Calculated properties

We ran r²SCAN+rVV10 on MgNiGe3As4 (space group P-1) and found that its volume is 20.9 Å³ per atom.
We ran r²SCAN on LaAl2 (space group Imma) and found that its formation energy is -0.51 eV per atom. As measured, LaAl2 (Fd-3m) has a formation enthalpy of -36.1 kcal/mol (298 K).
When Zn2MoO5 (space group Pna2_1) is calculated with r²SCAN, the density is 4.70 g/cm³, the energy above competing phases is 35 meV/atom and the cohesive energy is 4.71 eV/atom.
When TiNb3Te6 (space group P6_322) is calculated with r²SCAN+rVV10 (remark: the magnetic order is undecided), the magnetic moment is 0.11 μB per atom.